compound  case  functional  remark  result
amorphous SiO2 with 4.1 OH groups/nm²  surface O atom (bonded to Si, and to Si of the adsorbate; 0.2 Å below the adsorbate-free surface's top heavy atom) beside reacted SiF2 (inserted into a surface Si-O bond), areal coverage of 0.69 per square nanometer  HSE06 ΔSCF on r²SCAN+rVV10 geometries  its lab check passed, but had no case like this; one small patch, and a learned potential made the glass; the surface is metastable, as it has a lower form; other products may be lower  core-level O 1s binding energy (from the vacuum level of the adsorbate-free surface, calibrated to one measured line) 538.12 eV; core-level O 1s binding-energy shift (relative to the substrate's own line) -0.05 eV
MoH(CO)2* → MoH(CO)* + CO* on Mo(110)  -  rev-vdW-DF2  this method missed its lab check  activation barrier from the adsorbed reactant 0.49 eV
gas-phase reaction AlH(CH3)F → Al(CH2)F + H2  -  ωB97M(2)//PBE0-D3(BJ)  not checked against measurements; the program warned about an electronic state  reaction enthalpy at 298 K 309.9 kJ/mol
(Al, F) co-doped rutile TiO2 with 1 Al replacing Ti and 1 F replacing O in 8 formula units  most stable candidate in the search, +2% biaxially strained (110) layer with P1 symmetry  LDA  not checked against measurements  strain energy relative to the stress-free cell 40.8 meV per formula unit; mean in-plane stress (positive if tensile) 9.5 GPa
neutral Al atom interacting with a neutral Te atom in vacuum  in the lowest electronic state located  scalar-relativistic r²SCAN  -  highest occupied orbital energy (1.1 Å apart) -3.45 eV; highest occupied orbital energy (1.2 Å apart) -3.68 eV; highest occupied orbital energy (1.3 Å apart) -3.96 eV; highest occupied orbital energy (1.4 Å apart) -4.29 eV; highest occupied orbital energy (1.5 Å apart) -4.64 eV; highest occupied orbital energy (1.6 Å apart) -4.96 eV
EI fragmentation Ti(SH)2 + e⁻ → [SH]⁺ + Ti(SH) + 2e⁻ (gas phase)  -  B2GP-PLYP-D3(BJ)//ωB97X-D3(BJ)  not checked against measurements  thermochemical threshold energy at 0 K 14.06 eV
the reactant complex of the gas-phase abstraction Ir(MeCp)(cod) + CH3 → Ir(cyclo[CH2CH2CHCHCH2CHCHCH])(MeCp) + CH4  doublet; cod: 1,5-cyclooctadiene  PBE0-D3(BJ)//ωB97X-D3(BJ)  not checked against measurements  enthalpy at 298 K relative to the separated reactants -7.6 kJ/mol
amorphous InGaZnO4  O atom (bonded to 2 In, 1 Ga and 1 Zn; 2.53 Å from the defect) at interstitial H (charge -1; as H on metal; nearest metals Ga at 1.6 Å, Zn at 2.0 Å, Ga at 2.8 Å, In at 3.0 Å and Ga at 3.3 Å)  HSE06 on r²SCAN geometries  such values missed their lab check; a learned potential made the glass; usually not the lowest form at this charge; includes a lasting rearrangement of the glass; the sign means little, as η is near 1  quadrupole coupling C_Q of ¹⁷O 2.56 MHz